1. oxygen vacancy (V_O) in the vicinity of the GeO2/Ge(111) interface, d = 3.6 Å from interface 1 into a-GeO2, local coordination 2 × Ge: HSE06 (remark: one site in one model; one charge is only metastable; this method missed its lab check) E_t − E_v (0/-2), a-GeO2 4.80 eV, thermodynamic transition level (0/-2), energy below the conduction band minimum of amorphous GeO2 0.39 eV, ε(-1/-2) − E_VBM, Ge 1.19 eV, CTL (-1/-2) depth below the Ge CBM -0.53 eV, E_t − E_v (-1/-2), a-GeO2 4.60 eV, thermodynamic transition level (-1/-2), energy below the conduction band minimum of amorphous GeO2 0.59 eV